First-principles data

| Formula | Symmetry | Case | Functional | Result |
|---|---|---|---|---|
| InAl5N5Sb | P3m1 | - | mBEEF | density of states within about 0.4 eV of the Fermi energy 0.087 states/eV per atom |
| Ni2GeS4 | Fd-3m | -1.5% biaxial strain in the (001) plane | DFT-r2SCAN | density of states within about 0.4 eV of the Fermi energy 0.691 states/eV per atom; elastic strain energy 0.994 meV/atom; mean in-plane stress (negative in compression) -0.493 GPa |